Compound & System & Method & Remark & Result \\
\hline
free-standing ($\bar{1}$11) slab of monoclinic (P21/c) ZrO$_2$ with 6 cation layers & Mg-doped in the first subsurface cation layer, 1 Mg on Zr sites and 1 oxygen vacancy per 44 Å², unpassivated & r²SCAN on r²SCAN+rVV10 geometries & not checked against measurements; includes a move of the O vacancy to the surface & Mg doping energy relative to NaCl-structure MgO as reactant and monoclinic ZrO$_2$ as product 1.317 eV per Mg; change in E$_{vac}$(dopant side) − E$_{vac}$(far side) due to doping -0.66 eV \\
free-standing (001) slab of monoclinic (P21/c) HfO$_2$ with 6 cation layers & 2×1, no adsorbates, 1 Mg_Hf + 1 V_O / 53 Å², dopants in the outermost cation layer & LDA on r²SCAN+rVV10 geometries & not checked against measurements & Mg doping energy relative to NaCl-structure MgO as reactant and monoclinic HfO$_2$ as product -0.315 eV per Mg; change in E$_{vac}$(dopant side) − E$_{vac}$(far side) due to doping -0.53 eV \\